Q: What does PET-OMat-S (machine-learned potential) give for orthorhombic ordered Ta₀.₅Nb₀.₅As [Imm2] ((001) biaxial strain, ε = -0.5%)?
A: The elastic strain energy is 0.863 meV atom⁻¹ and the ⟨σ∥⟩ (tension positive) is -1.564 GPa.